Computed values

compound  case  functional  remark  XPS binding-energy shift of Ti 2p from the same atom's defect-free value [eV]
TiN(001)/m-HfO2(010)/TiN(001) stack  Ti atom (bonded to 6 N at 2.07 to 2.17 Å; bonded to the added N; in the electrode's outer plane) at interstitial N (2.1 Å into the monoclinic HfO2(010) from the electrode's outer plane) in a stack  r²SCAN ΔSCF  atoms' shifts narrowly missed their lab check; one small model of the interface; the stack has a lower, rebuilt form; includes a wider rearrangement of the stack; atoms move off their sites  0.29